First-principles data

Th2S3-type Ti2O3(001) surface, 8.2 Å thick film | AM05 | work function 3.64 eV [measured: Ti2O3 (R-3c): work function 3.9 eV (single crystal, (10-12) face, UHV cleaved)]
TiNbSiGe(010) surface (Cm), 7.2 Å thick film | PBE | work function 4.16 eV
NbSiAs (P4/nmm), (100) surface, 7.0 Å film | PBEsol | work function 4.54 eV
Li2CaSi(110) surface (P4/mmm), 7.5 Å thick film | PBEsol+D3(BJ) | work function 3.10 eV
Ta3WMo2(010) surface (Amm2), 8.0 Å thick film | PBEsol | work function 4.03 eV
rutile VO2(001) surface (P42/mnm), 7.1 Å thick film | PBE | work function 4.83 eV [measured: VO2 (P21/c): work function 4.81 eV]
TiZrN2(110) surface (P4/mmm), 4.4 Å thick film | PBEsol | work function 2.51 eV
ThCu2Si2(100) surface (I4/mmm), 6.1 Å thick film | r2SCAN+D3(BJ)-ATM | work function 4.22 eV